Simulation summary

PET-MAD-S 1.6 (machine-learned potential) run on LiZn2AlSe4 in I-4, No. 82 finished: elastic constant C44 = 33.56 GPa, Poisson's ratio (Hill average) = 0.281, longitudinal speed of sound in a polycrystal = 4.392 km/s, transverse speed of sound in a polycrystal = 2.422 km/s, elastic Debye temperature = 283.6 K
vdW-DF3-opt1 run on Cs2AgAuTe2 in P-6m2, No. 187 finished: elastic constant C44 = 13.15 GPa, Poisson's ratio (Hill average) = 0.288, longitudinal speed of sound in a polycrystal = 2.791 km/s, transverse speed of sound in a polycrystal = 1.523 km/s, elastic Debye temperature = 153.2 K
r2SCAN run on CaAgPb2 in P4/nmm, No. 129 finished: elastic constant C44 = 9.06 GPa, Poisson's ratio (Hill average) = 0.361, longitudinal speed of sound in a polycrystal = 2.673 km/s, transverse speed of sound in a polycrystal = 1.246 km/s, elastic Debye temperature = 139.8 K
r2SCAN run on InSbSe2 in R-3m, No. 166 finished: elastic constant C44 = 35.83 GPa, Poisson's ratio (Hill average) = 0.265, longitudinal speed of sound in a polycrystal = 3.413 km/s, transverse speed of sound in a polycrystal = 1.929 km/s, elastic Debye temperature = 212.3 K
PET-OMat-S (machine-learned potential) run on FePt6In in P4/mmm, No. 123 finished: elastic constant C44 = 73.34 GPa, Poisson's ratio (Hill average) = 0.367, longitudinal speed of sound in a polycrystal = 3.946 km/s, transverse speed of sound in a polycrystal = 1.811 km/s, elastic Debye temperature = 242.5 K
MACE-MPA-0 (machine-learned potential) run on Mg4IrAuIn2 in P-6m2, No. 187 finished: elastic constant C44 = 26.07 GPa, Poisson's ratio (Hill average) = 0.351, longitudinal speed of sound in a polycrystal = 3.754 km/s, transverse speed of sound in a polycrystal = 1.797 km/s, elastic Debye temperature = 219.9 K
PET-OMAD-S (machine-learned potential) run on Al2GeS in I-42d, No. 122, external pressure of 4 GPa finished: elastic constant C44 = 38.31 GPa, Poisson's ratio (Hill average) = 0.337, longitudinal speed of sound in a polycrystal = 6.138 km/s, transverse speed of sound in a polycrystal = 3.040 km/s, elastic Debye temperature = 370.3 K
PBEsol run on La2AgGa in Fm-3m, on the lattice of La2AgSi finished: elastic constant C44 = 29.51 GPa, Poisson's ratio (Hill average) = 0.393, longitudinal speed of sound in a polycrystal = 3.357 km/s, transverse speed of sound in a polycrystal = 1.408 km/s, elastic Debye temperature = 161.2 K
LDA run on IrRhZnGa in F-43m finished: elastic constant C44 = 136.0 GPa, Poisson's ratio (Hill average) = 0.305, longitudinal speed of sound in a polycrystal = 5.415 km/s, transverse speed of sound in a polycrystal = 2.866 km/s, elastic Debye temperature = 404.7 K
PET-OMat-S (machine-learned potential) run on Nb4VRh5 in P4/mmm, No. 123 finished: elastic constant C44 = 102.2 GPa, Poisson's ratio (Hill average) = 0.341, longitudinal speed of sound in a polycrystal = 5.568 km/s, transverse speed of sound in a polycrystal = 2.734 km/s, elastic Debye temperature = 366.2 K
PET-MAD-S 1.6 (machine-learned potential) run on TiNbWRu3 in P4mm, No. 99 finished: elastic constant C44 = 38.66 GPa, Poisson's ratio (Hill average) = 0.377, longitudinal speed of sound in a polycrystal = 4.832 km/s, transverse speed of sound in a polycrystal = 2.150 km/s, elastic Debye temperature = 292.4 K
PET-OMAD-S (machine-learned potential) run on La5Ag4Sn in P4/mmm (remark: doubtful: it relaxed to a cell whose proportions differ from the given one's by over 8%) finished: elastic constant C44 = 22.79 GPa, Poisson's ratio (Hill average) = 0.409